Calculations on isolated In adatom on an unsupported 1T-HfS2 monolayer with HSE06 hybrid DFT (remark: the defect holds the carrier little better than the perfect sheet does; such values missed their lab check) yield a (+/2+) defect level above the top of the valence band of -0.48 eV, a (+/2+) defect level below the bottom of the conduction band of 2.67 eV and a vacuum-referenced (+2/+1) charge transition level of -7.54 eV.
With dielectric-dependent range-separated hybrid r²SCAN, we obtain for B-site Ag substitutional in a freestanding hexagonal BN sheet (remark: such values missed their lab check) a (0/+) defect level above the top of the valence band of 0.90 eV, a vacuum-referenced (+1/0) charge transition level of -6.95 eV, a (-/0) defect level above the top of the valence band of 4.50 eV, a vacuum-referenced (0/-1) charge transition level of -3.35 eV, a (2-/-) defect level above the top of the valence band of 6.94 eV and a vacuum-referenced (-1/-2) charge transition level of -0.90 eV.
With HSE06 hybrid DFT, we obtain for a Mo-on-Hf substitution (Mo_Hf) in m-hafnium oxide (spin state with total moment 2 μB for defect charge -2 and 1 μB for defect charge -3) (remark: one charge is never the lowest (negative U)) a (3-/2-) defect level above the top of the valence band of 5.63 eV and a (3-/2-) defect level below the bottom of the conduction band of 0.08 eV.
With r²SCAN with HSE06 band edges, we obtain for F at a substitutional site (F_Si) in diamond cubic silicon (Fd-3m) a (0/+) defect level above the top of the valence band of 0.48 eV, a (0/+) defect level below the bottom of the conduction band of 0.66 eV, a (-/0) defect level above the top of the valence band of 1.01 eV and a (-/0) defect level below the bottom of the conduction band of 0.13 eV.
With r2SCAN meta-GGA, we obtain for a P-on-Si substitution (P_Si) in alpha-quartz silica (P3221) (lowest-energy configuration for each charge state) (remark: not checked against measurements) a (-/+) defect level above the top of the valence band of 5.04 eV, a pressure dependence of the (+1/-1) level above E_V, d(E_T − E_V)/dP of 59 meV/GPa and a pressure coefficient of the depth of the (+1/-1) charge transition level below the conduction band edge of 34 meV/GPa.
Calculations on P on Si's site next to interstitial H in HfSiO4 (I41/amd) (in its lowest form at each charge) with HSE06 hybrid DFT (remark: the pair may not be bound; not checked against measurements) yield a (0/2+) defect level above the top of the valence band of 4.26 eV, a pressure dependence of the (+2/0) level above E_V, d(E_T − E_V)/dP of -4 meV/GPa and a pressure coefficient of the depth of the (+2/0) charge transition level below the conduction band edge of 28 meV/GPa.
Calculations on an Au-on-Y substitution (Au_Y) in cubic yttrium oxide (Ia-3) (at the 24d position, 6 × O at ⟨d⟩ = 2.28 Å) with HSE06 hybrid DFT (remark: spin-orbit coupling matters here, and is left out; less sure for a partly filled d or f shell; a charge may not be stable; the carriers may be the host's own; the host's gap may be too narrow) yield a (+/2+) defect level above the top of the valence band of 1.00 eV and a (+/2+) defect level below the bottom of the conduction band of 4.66 eV.
With G0W0 from r²SCAN + r²SCAN relaxation energies, we obtain for a Re-on-In substitution (Re_In) in bixbyite indium oxide (Ia-3) (at the 24d position, 6 × O at ⟨d⟩ = 2.19 Å) (remark: a lower state may be missing; spin-orbit coupling matters here, and is left out; less sure for a partly filled d or f shell; an unsure finite-size correction; the host's gap may be too narrow; not converged with the cell's size; not checked against measurements) a (3+/4+) defect level above the top of the valence band of 0.65 eV.
Calculations on a Sb-on-Al substitution (Sb_Al) in 2H-aluminum nitride with r²SCAN with HSE06 band edges (remark: an unsure finite-size correction; a charge may not be stable; the host's gap may be too narrow) yield a (+/2+) defect level above the top of the valence band of 3.17 eV and a (+/2+) defect level below the bottom of the conduction band of 2.42 eV.
Calculations on an Y-on-Si substitution (Y_Si) in zinc-blende GeSi with DD-RSH-CAM (remark: not converged with the cell's size; a charge may not be stable; this method missed its lab check) yield a (0/+) defect level above the top of the valence band of 0.23 eV, a (0/+) defect level below the bottom of the conduction band of 0.78 eV, a (-/0) defect level above the top of the valence band of 0.31 eV and a (-/0) defect level below the bottom of the conduction band of 0.69 eV.
Calculations on interstitial O in amorphous In-Zn oxide (In:Zn = 1:1) (at a site where it rests at charge 0 as a peroxide ion, with O bonded to Zn at 2.12 Å, In at 2.19 Å, and O bonded to In at 2.25 Å, In at 2.34 Å, In at 2.55 Å) with HSE06 hybrid DFT (remark: a learned potential made the glass; not checked against measurements, and a related check on crystals missed; one site in one model; includes a lasting rearrangement of the glass) yield a (2-/0) defect level above the top of the valence band of 1.56 eV.
Calculations on a vacancy of Ga next to a vacancy of P in zinc-blende GaP (F-43m) (in its lowest form at each charge) with HSE06 hybrid DFT (remark: not checked against measurements) yield a (0/+) defect level above the top of the valence band of 0.38 eV, a pressure dependence of the (+1/0) level above E_V, d(E_T − E_V)/dP of -23 meV/GPa and a pressure coefficient of the depth of the (+1/0) charge transition level below the conduction band edge of 3 meV/GPa.